First-principles data

* ordered Cd0.5Hg0.5S0.5Se0.5 (space group Cm, #8), neutral vacant sulfur site (Va_S) (site 2 of 4), 32-atom cell, from the pure elements: r²SCAN+SOC (remark: doubtful: it includes the strain energy of another functional's geometry) formation energy 1.74 eV
* NaO (space group P6_3/mmc, #194), neutral interstitial copper (Cu_i), 32-atom cell, O-rich: HSE06 (remark: doubtful: it includes the strain energy of another functional's geometry) formation energy 2.27 eV
* CuY3Mg3Si2 (space group P-62m, #189), neutral magnesium-on-silicon antisite (Mg_Si), 27-atom cell, from the pure elements: PBEsol formation energy 2.54 eV
* Zn3Cd3S2Se4 (space group Pm, #6), neutral vacant zinc site (Va_Zn) (site 2 of 3), 24-atom cell, from the pure elements: PET-OMAD-S (machine-learned potential) formation energy 3.37 eV
* RhMg2Sr (space group R3m, #160), neutral vacant rhodium site (Va_Rh), 32-atom cell, from the pure elements: PET-OMAD-S (machine-learned potential) formation energy 1.19 eV
* BiZr (space group P4/nmm, #129), neutral native bismuth interstitial (Bi_i), 32-atom cell, Zr-rich: r2SCAN (remark: doubtful: it includes the strain energy of another functional's geometry) formation energy 6.91 eV
* ordered Ga0.5Al0.5P0.75As0.25 (space group C2, #5), neutral vacant gallium site (Va_Ga), 32-atom cell, from the pure elements: LDA (remark: doubtful: it includes the strain energy of another functional's geometry) formation energy 4.31 eV
* MgZn5S5Se (space group Cm), neutral Zn vacancy (site 1 of 5), 36-atom cell, from the pure elements: LDA (remark: doubtful: it includes the strain energy of another functional's geometry) formation energy 3.85 eV
* ZrTaSi (space group P4/nmm), neutral B interstitial, 24-atom cell, from the pure elements: HSE06 (remark: doubtful: it includes the strain energy of another functional's geometry) formation energy 1.06 eV
* ScSi2NbO8 (space group I-4, #82), neutral interstitial fluorine (F_i), 48-atom cell, from the pure elements: BEEF-vdW (remark: doubtful: it includes the strain energy of another functional's geometry) formation energy 2.26 eV
* IrAsTe (space group P21/c), neutral As-on-Te antisite, 24-atom cell, from the pure elements: r2SCAN formation energy 0.43 eV
* NbTi4CN4 (space group R3m, #160), neutral vacant titanium site (Va_Ti) (site 3 of 4), 40-atom cell, from the pure elements: HSE06 (remark: doubtful: it includes the strain energy of another functional's geometry) formation energy 3.00 eV
* HfMnIr2 (space group Fm-3m), neutral Mn-on-Ir antisite, 32-atom cell, from the pure elements: r2SCAN formation energy 1.65 eV
* GaRuF6 (space group R-3, #148), neutral interstitial copper (Cu_i), 32-atom cell, from the pure elements: PBEsol formation energy 2.16 eV
* AlGaS3 (space group R32, #155), neutral vacant sulfur site (Va_S) (site 1 of 2), 70-atom cell, from the pure elements: PBEsol formation energy 2.45 eV
* CaAg2Ga2 (space group P4/nmm), neutral Ga vacancy (4-fold site), 30-atom cell, from the pure elements: HSE06 (remark: doubtful: it includes the strain energy of another functional's geometry) formation energy 0.76 eV